Calculated properties

CaBiCrO5 (No. 14) / r2SCAN+U / magnetic moment per atom 0.12 Bohr magnetons per atom
K2CrPu3O12 (No. 8) / r2SCAN+U / magnetic moment per atom 0.44 Bohr magnetons per atom
Li3Y2PuS6 (No. 12) / r2SCAN / magnetic moment per atom 0.42 Bohr magnetons per atom
NaMgPdCl6 (C2/c) / r2SCAN / magnetic moment per atom 0.11 Bohr magnetons per atom
MnCrVSe4 (Cm) / r2SCAN / magnetic moment per atom 1.43 Bohr magnetons per atom
La3Rh4Sn4 (No. 217) / r2SCAN / magnetic moment per atom 0.10 Bohr magnetons per atom
RbMgRuBr6 (No. 149) / r2SCAN+rVV10 / magnetic moment per atom 0.11 Bohr magnetons per atom
Fe8Pt (No. 139) / r2SCAN / magnetic moment per atom 2.49 Bohr magnetons per atom
RhPd2Cu5 (I4/mmm) / r2SCAN / magnetic moment per atom 0.05 Bohr magnetons per atom
Cs2NpO2Cl4 (No. 12) / r2SCAN+rVV10 / magnetic moment per atom 0.11 Bohr magnetons per atom
Sc2MgTi (P4/mmm) / r2SCAN / magnetic moment per atom 0.00 Bohr magnetons per atom
VMo4Ir5 (P4/mmm) / r2SCAN / magnetic moment per atom 0.00 Bohr magnetons per atom
Eu2Mo3O12 (No. 15) / r2SCAN / magnetic moment per atom 0.71 Bohr magnetons per atom
Na5LiCo2(CO3)2(PO4)2 (No. 1) / r2SCAN+U / magnetic moment per atom 0.00 Bohr magnetons per atom
Ti6IrIn (Pm-3) / r2SCAN / magnetic moment per atom 0.00 Bohr magnetons per atom
Ce2NpHfN6 (P21/c) / r2SCAN / magnetic moment per atom 0.00 Bohr magnetons per atom